DFT results

formula  system  functional  remark  E$_{bind}$ vs. free atom (> 0 if bound) [eV]
one Zn adatom on O/TiN(111) (θ_O = 1 ML, O on the sites of the next N layer)  without surface reaction  RPBE  the same calculation in r2SCAN+rVV10 missed its lab check; an idealized termination  0.01